monoclinic HfO2 [P21/c], Zr on Hf's site next to interstitial O, charge -2
functional: DFT-r2SCAN
remark: such values missed their lab check
initial-state O 1s BE shift vs. pristine bulk (one atom, 1.0 Å from defect center): -1.30 eV
initial-state O 1s BE shift vs. pristine bulk (one atom, 2.0 Å from defect center): -0.85 eV
initial-state O 1s BE shift vs. pristine bulk (one atom, 2.1 Å from defect center): -0.56 eV
initial-state O 1s BE shift vs. pristine bulk (one atom, 2.4 Å from defect center): -0.34 eV
initial-state O 1s BE shift vs. pristine bulk (one atom, 2.6 Å from defect center): -0.30 eV
initial-state chemical shift of the oxygen 1s binding energy, referenced to the perfect host, for the atom with the 3rd highest value among 3 distinct kinds located 3.0 Å from the centre of the defect: -0.68 eV